First-principles data

At the r2SCAN meta-GGA level, TaVGaC [P63mc] shows a reflectance (λ = 450 nm) of 49 %, a reflectance (λ = 550 nm) of 46 %, a reflectance (λ = 633 nm) of 44 % and a reflectance (λ = 650 nm) of 45 %.